Computed values

* exchange equilibrium [SiO2(OH)2]^2- + C6H5NO2 <=> [SiO2(C6H4NO2)(OH)]^2- + H2O in aqueous medium, ligand, in any protonation state: picolinate: DLPNO-CCSD(T)/CBS//B3LYP-D4 plus ωB97M-V/SMD solvation with no outer waters (remark: not checked against measurements, and ωB97M-V/SMD's mean absolute error on binding constants is 8.1 log units) log_10 K (25 °C) -3.4
* reaction of [NbO(OH)3(H2O)2] with H⁺ and Cl⁻ in water to give [NbOCl(OH)2(H2O)2] and H2O: ωB97M-V/C-PCM//B3LYP-D4 with no outer waters and a literature proton hydration energy (remark: not checked against measurements, and ωB97M-V/SMD's mean absolute error on binding constants is 8.1 log units) log_10 K (25 °C) 3.7
* the aqueous equilibrium [Zr(OH)4(H2O)2] + CH3O3S⁻ + H⁺ ⇌ [Zr(CH3O3S)(OH)3(H2O)2] + H2O, ligand, in any protonation state: methanesulfonate: ωB97M-V/C-PCM//B3LYP-D4 with no outer waters and a literature proton hydration energy (remark: not checked against measurements, and ωB97M-V/SMD's mean absolute error on binding constants is 8.1 log units) log_10 K (25 °C) 7.4
* aqueous equilibrium [NbO(OH)4(H2O)]⁻ + C2H2O4 ⇌ [NbO(C2O4)(OH)2(H2O)]⁻ + 2 H2O, ligand, in any protonation state: oxalate: PBE0-D3(BJ)/SMD//B3LYP-D4 with 12 explicit outer waters (remark: not checked against measurements, and ωB97M-V/SMD's mean absolute error on binding constants is 1.8 log units) log_10 K (25 °C) 15.1
* formation of [Ge(C3H4O3)(OH)2(H2O)] and H2O from [Ge(OH)4] and C3H6O3 in aqueous solution, ligand, in any protonation state: L-lactate: LC-ωPBE-D3(BJ)/SMD//B3LYP-D4 with no outer waters (remark: not checked against measurements, and ωB97M-V/SMD's mean absolute error on binding constants is 8.1 log units) log_10 K (25 °C) -0.8
* formation of [B(HO2)(OH)2] and H2O from [B(OH)3] and H2O2 in aqueous solution, ligand, in any protonation state: peroxide: ωB97M-V/SMD//B3LYP-D4 with 12 explicit outer waters (remark: not checked against measurements, and ωB97M-V/SMD's mean absolute error on binding constants is 1.8 log units) log_10 K (25 °C) 0.2, ΔG° of reaction at 25 °C -1.4 kJ/mol
* the aqueous equilibrium [MoOCl2(H2O)3] + Cl⁻ + H⁺ ⇌ [MoCl3(OH)(H2O)2] + H2O: ωB97M-V/SMD//B3LYP-D4 with 12 explicit outer waters (remark: not checked against measurements, and ωB97M-V/SMD's mean absolute error on binding constants is 1.8 log units) log_10 K (25 °C) -3.2, ΔG° of reaction at 25 °C 18.0 kJ/mol
* solution-phase exchange [CrOF4(OH)]⁻ + HF ⇄ [CrOF5]⁻ + H2O (solvent: water): ωB97M-V/C-PCM//B3LYP-D4 with no outer waters (remark: not checked against measurements, and ωB97M-V/SMD's mean absolute error on binding constants is 8.1 log units) log_10 K (25 °C) -3.4
* exchange equilibrium [SiO2(OH)2]^2- + C6H6O2 <=> [SiO(C6H4O2)(OH)2]^2- + H2O in aqueous medium, ligand, in any protonation state: catecholate: ωB97M-V/SMD//B3LYP-D4 with 12 explicit outer waters plus a DLPNO-CCSD(T) correction found without them (remark: not checked against measurements, and ωB97M-V/SMD's mean absolute error on binding constants is 1.8 log units) log_10 K (25 °C) 1.6
* [TiO(H2O)5]²⁺(aq) + C4H6O6(aq) ⇌ [TiO(C4H6O6)(H2O)4]²⁺(aq) + H2O, ligand, in any protonation state: L-tartrate: PBE0-D3(BJ)/SMD//B3LYP-D4 with 12 explicit outer waters (remark: not checked against measurements, and ωB97M-V/SMD's mean absolute error on binding constants is 1.8 log units) log_10 K (25 °C) 0.8
* exchange equilibrium [Sn(HO2)2(OH)4]^2- + H2O2 <=> [Sn(HO2)3(OH)3]^2- + H2O in aqueous medium, ligand, in any protonation state: peroxide: r²SCAN-D4/SMD//B3LYP-D4 with no outer waters (remark: not checked against measurements, and ωB97M-V/SMD's mean absolute error on binding constants is 8.1 log units) log_10 K (25 °C) 1.4
* formation of [TiO(CHO2)(OH)(H2O)3] and H2O from [Ti(OH)4(H2O)2] and CH2O2 in aqueous solution, ligand, in any protonation state: formate: ωB97M-V/SMD//B3LYP-D4 with 12 explicit outer waters (remark: not checked against measurements, and ωB97M-V/SMD's mean absolute error on binding constants is 1.8 log units) log_10 K (25 °C) 6.9, ΔG° of reaction at 25 °C -39.4 kJ/mol
* formation of [Zr(CHO2)(OH)3(H2O)2] and H2O from [Zr(OH)4(H2O)2] and CH2O2 in aqueous solution, ligand, in any protonation state: formate: r²SCAN-D4/SMD//B3LYP-D4 with no outer waters (remark: not checked against measurements, and ωB97M-V/SMD's mean absolute error on binding constants is 8.1 log units) log_10 K (25 °C) 6.5
* aqueous equilibrium [VO(OH)3] + H2O2 + H2O ⇌ [VO(O2)(OH)(H2O)3], ligand, in any protonation state: peroxide: DLPNO-CCSD(T)/CBS//B3LYP-D4 plus ωB97M-V/SMD solvation with no outer waters (remark: not checked against measurements, and ωB97M-V/SMD's mean absolute error on binding constants is 8.1 log units; a large T1 diagnostic) log_10 K (25 °C) 1.0
* the aqueous equilibrium [TaO(OH)3(H2O)2] + C2H5NO2 ⇌ [TaO(C2H4NO2)(OH)2(H2O)] + 2 H2O, ligand, in any protonation state: glycinate: LC-ωPBE-D3(BJ)/SMD//B3LYP-D4 with no outer waters (remark: not checked against measurements, and ωB97M-V/SMD's mean absolute error on binding constants is 8.1 log units) log_10 K (25 °C) 7.2
* aqueous equilibrium [TaO(OH)4(H2O)]⁻ + C4H6O6 ⇌ [Ta(C4H3O6)(OH)3]⁻ + 3 H2O, ligand, in any protonation state: L-tartrate: DLPNO-CCSD(T)/CBS//B3LYP-D4 plus ωB97M-V/SMD solvation with no outer waters (remark: not checked against measurements, and ωB97M-V/SMD's mean absolute error on binding constants is 8.1 log units) log_10 K (25 °C) 16.6